Al$_2$Pt$_2$Co$_2$NbTi [C222, orthorhombic] was studied in PBEsol, where its average distance d$_{avg}$ from Nb to the 12 nearest atoms equals 2.701 Å.
Al$_6$Pd$_4$Nb$_5$Hf [Amm2, orthorhombic] was studied in r2SCAN, where its average distance d$_{avg}$ from Nb to the 12 nearest atoms equals 2.871 Å.
Pt$_5$Nb$_2$Ta$_2$ [Immm, orthorhombic] was studied in r2SCAN, where its average distance d$_{avg}$ from Nb to the 12 nearest atoms equals 2.867 Å.
Within r2SCAN, Ta3NbPt12 [Fmm2] is found to have an average distance d$_{avg}$ from Nb to the 12 nearest atoms of 2.805 Å.
Within r2SCAN, Ag$_2$NbHfGe$_4$ [Imma, orthorhombic] is found to have an average distance d$_{avg}$ from Nb to the 12 nearest atoms of 2.972 Å.